DFT-r2SCAN run on interstitial H near the interface of amorphous SiO2 on amorphous InGaZnO4 (model 2), 0.4 Å into the amorphous SiO2 from interface 2, bonded to 1 O at charge +1, bonded to 1 Zn at charge -1 (remark: one site in one model; one charge is only metastable; its depth differs with its charge; the same calculation in HSE06 missed its lab check) finished: defect level (+1/-1) above E_V of a-InGaZnO4 = 2.42 eV